ZrTiN2 [#123] was studied in PBEsol, where its volume equals 11 Å³ per atom.

Hf3Ti4N7 [R-3m] was studied in SCAN, where its volume equals 10 Å³ per atom.

Within GFN1-xTB (tight binding), In3GaP4 [#156] is found to have a volume of 25 Å³ per atom.

rock-salt YBi [#225] was studied in PBE, where its volume equals 32 Å³ per atom.

Al2InN3 [#71] was studied in PBE, where its volume equals 10 Å³ per atom.

GeC3Si6 [#8] (biaxially strained by -1% in the (001) plane) was studied in PET-OMat-S (machine-learned potential), where its volume equals 14 Å³ per atom.

Ga2AlB3N6 [#38] was studied in PET-MAD-S 1.6+D3(BJ) (machine-learned potential), where its volume equals 12 Å³ per atom.

BaAg2ZrTe4 [#35] (at 1 gigapascals) was studied in vdW-DF-C09, where its volume equals 31 Å³ per atom.

Within PBEsol, ZnZrBr6 [#148] is found to have a volume of 27 Å³ per atom.

Within MACE-MPA-0 (machine-learned potential), VMo2GeSi5 [#8] is found to have a volume of 14 Å³ per atom.

HgC2Se2 [#7] was studied in PET-OMAD-S (machine-learned potential), where its volume equals 27 Å³ per atom.

Within PBEsol, TaNbP2 [#25] (uniaxially strained by +1% along [100]) is found to have a volume of 16 Å³ per atom.